First-principles data

crystal, system, functional, remark, result
SiH3(NiPr2) on clean Cu(100), molecularly adsorbed at 0.99 per nm², r2SCAN+rVV10, "at best metastable, as a reacted form is lower in r2SCAN+rVV10", net Bader charge of the adsorbate -0.24 e; Δφ upon adsorption -0.98 eV
"aniline adsorbed on Si(111), with one F on each top Si atom", molecularly adsorbed at 0.87 per nm², r2SCAN+rVV10, "the gap nearly closes, so it's sensitive to the cell and method; an idealized termination", net Bader charge of the adsorbate 0.08 e; adsorption-induced vacuum level shift -0.32 eV
H* on Si-terminated IrSi(011) (b < a < c) pre-covered with 12.7 F nm⁻², in-plane cell area 1.57 nm², rev-vdW-DF2, the surface itself rearranges; the layer rearranges into a lower form than its reference; an adsorbed state may be short-lived; the layer has a lower arrangement that the search missed; the search may have missed a lower arrangement of the layer; may include a further rebuilding of the surface; the layer is metastable, net Bader charge of the adsorbate -0.02 e; work function shift upon adsorption -0.02 eV; highest harmonic wavenumber of the adsorbate 2139 1/cm
Al(C2H5)3I on Al-terminated ZrAl3(110) with the ZrAl₃-type (D0₂₃) structure, -, rev-vdW-DF2, -, net Bader charge of the adsorbate -0.82 e; ΔΦ (after minus before adsorption) at one adsorbate per 1.47 nm² 0.11 eV; highest harmonic wavenumber of the adsorbate 2991 1/cm
CH3N(CH3)NH adsorbed on the Pt (111) facet, -, rev-vdW-DF2, -, net Bader charge of the adsorbate -0.01 e; ΔΦ (after minus before adsorption) at one adsorbate per 1.29 nm² -1.23 eV; highest harmonic wavenumber of the adsorbate 3259 1/cm
"ZnEt2 adsorbed on fluorinated anatase TiO2(001), with 4.7 terminal F per nm²", "coverage 0.78 per nm², intact", r2SCAN+rVV10, the real surface's reconstruction is left out, net Bader charge of the adsorbate 0.28 e; adsorption-induced vacuum level shift -0.82 eV
SiI2OCH(CH3)2 adsorbed on Si/Ti-terminated C54-TiSi2(131) (axes a < b < c), -, rev-vdW-DF2, "some starts fell apart, so it may be short-lived", net Bader charge of the adsorbate -0.72 e; ΔΦ (after minus before adsorption) at one adsorbate per 1.11 nm² -0.06 eV; highest harmonic wavenumber of the adsorbate 3048 1/cm
"pyridine adsorbed on fluorinated wurtzite ZnO(0001), with 5.6 bridging F per nm²", molecularly adsorbed at 0.92 per nm², r2SCAN+rVV10, the slab has an unscreened polarization field; a bond of the surface opens, net Bader charge of the adsorbate 0.12 e; adsorption-induced vacuum level shift -1.40 eV
Ru(dmbd)(CO)3 adsorbed on Ru(10-15) precovered with 11.8 H per nm², "1.69 nm² cell, dmbd: 2,3-dimethylbutadiene", rev-vdW-DF2, an adsorbed state may be short-lived; it may split as it lands, net Bader charge of the adsorbate -0.92 e; work function shift upon adsorption -0.70 eV; highest harmonic wavenumber of the adsorbate 3082 1/cm
CH on the (111) surface of iridium precovered with 9.7 oxygen atoms per nm², in-plane cell area 1.03 nm², rev-vdW-DF2, "the layer rearranges into a higher form than its reference, and a lower one may exist; the search may have missed a lower arrangement of the layer", net Bader charge of the adsorbate -0.21 e; work function shift upon adsorption -0.27 eV; highest harmonic wavenumber of the adsorbate 3039 1/cm
"CH3-precovered (7.2 nm⁻²), Al-terminated Al3Ta(110) with adsorbed TaI5", in-plane cell area 1.4 nm², rev-vdW-DF2, the layer has a lower arrangement that the search missed, net Bader charge of the adsorbate -0.05 e; work function shift upon adsorption -0.13 eV; highest harmonic wavenumber of the adsorbate 211 1/cm
Co(iPr-dad)2 adsorbed on Si-terminated CoSi2(111) precovered with 6.1 H per nm², "1.49 nm² cell, iPr-dad: 1,4-diisopropyl-1,4-diazabutadiene", rev-vdW-DF2, -, net Bader charge of the adsorbate 0.11 e; work function shift upon adsorption -0.93 eV; highest harmonic wavenumber of the adsorbate 3087 1/cm
CH3 adsorbed on Si-terminated tetragonal WSi2(112) precovered with 8.0 Cl per nm², 1.24 nm² cell, rev-vdW-DF2, the surface itself rearranges; the layer rearranges into a lower form than its reference; the layer has a lower arrangement that the search missed; may include a further rebuilding of the surface, net Bader charge of the adsorbate -0.59 e; work function shift upon adsorption -0.11 eV; highest harmonic wavenumber of the adsorbate 3049 1/cm
CHCO adsorbed on the Rh (100) facet, -, rev-vdW-DF2, -, net Bader charge of the adsorbate -0.44 e; ΔΦ (after minus before adsorption) at one adsorbate per 1.16 nm² 0.20 eV; highest harmonic wavenumber of the adsorbate 2943 1/cm
HfCp2N adsorbed on Hf/N-terminated HfN(100), -, rev-vdW-DF2, "an adsorbate's ring lies on the surface, and has nearly left its metal", net Bader charge of the adsorbate -1.34 e; ΔΦ (after minus before adsorption) at one adsorbate per 1.54 nm² 0.17 eV; highest harmonic wavenumber of the adsorbate 3150 1/cm
HI adsorbate on gamma-TiAl(110) (Al termination) precovered with I at 7.3 nm⁻², in-plane cell area 1.37 nm², rev-vdW-DF2, the surface itself rearranges; the layer rearranges into a lower form than its reference; the layer has a lower arrangement that the search missed; the search may have missed a lower arrangement of the layer; may include a further rebuilding of the surface, net Bader charge of the adsorbate -0.03 e; work function shift upon adsorption 0.05 eV; highest harmonic wavenumber of the adsorbate 2002 1/cm
SiH3(NiPr2) on aminated monoclinic HfO2(001) bearing 3.8 nm⁻² bridging NH2 and 3.8 nm⁻² bridging OH, molecularly adsorbed at 0.95 per nm², r2SCAN+rVV10, "the surface is metastable, as it has a lower form", net Bader charge of the adsorbate 0.02 e; adsorption-induced vacuum level shift -0.40 eV
"EtSH adsorbed on fluorinated rutile GeO2(110), with 5.6 terminal F and 5.6 bridging F per nm²", molecularly adsorbed at 0.93 per nm², r2SCAN+rVV10, "the gap nearly closes, so it's sensitive to the cell and method", net Bader charge of the adsorbate 0.22 e; adsorption-induced vacuum level shift -0.77 eV
Ni(CH3CH(CH3)NC(CH3)NC(CH3)CH3) adspecies on the Al-terminated (100) surface of NiAl, -, rev-vdW-DF2, -, net Bader charge of the adsorbate -2.75 e; ΔΦ (after minus before adsorption) at one adsorbate per 1.49 nm² -0.65 eV; highest harmonic wavenumber of the adsorbate 3137 1/cm
BH3 on the (110) surface of molybdenum precovered with 10.7 oxygen atoms per nm², in-plane cell area 1.12 nm², rev-vdW-DF2, "the layer rearranges into a higher form than its reference, and a lower one may exist; the layer has a lower arrangement that the search missed", net Bader charge of the adsorbate -0.63 e; work function shift upon adsorption 0.22 eV
SiMe3(NHSiMe3) adsorbed on α-cristobalite SiO2(101) with 4.9 F per nm², molecularly adsorbed at 0.61 per nm², r2SCAN+rVV10, -, net Bader charge of the adsorbate 0.04 e; adsorption-induced vacuum level shift -0.11 eV
AlH3(N(CH3)3) on Al/Sc-terminated Al3Sc(111) with 3.4 N(CH3)2 nm⁻² preadsorbed, in-plane cell area 1.16 nm², rev-vdW-DF2, "the layer rearranges into a higher form than its reference, and a lower one may exist; an adsorbed state may be short-lived", net Bader charge of the adsorbate -0.41 e; work function shift upon adsorption -0.55 eV; highest harmonic wavenumber of the adsorbate 3050 1/cm
SiH3SiHSiH3* on TaSi2(10-12) (Si-terminated) with 15.7 F per nm² pre-adsorbed, in-plane cell area 1.53 nm², rev-vdW-DF2, the surface itself rearranges; the layer rearranges into a lower form than its reference; the search may have missed a lower arrangement of the layer; may include a further rebuilding of the surface, net Bader charge of the adsorbate 0.37 e; work function shift upon adsorption -0.48 eV; highest harmonic wavenumber of the adsorbate 2212 1/cm
atomic H adsorbed on Al-terminated RuAl(100) precovered with 3.1 (Cp) per nm², in-plane cell area 1.61 nm², rev-vdW-DF2, -, net Bader charge of the adsorbate -0.73 e; work function shift upon adsorption 0.11 eV; highest harmonic wavenumber of the adsorbate 1618 1/cm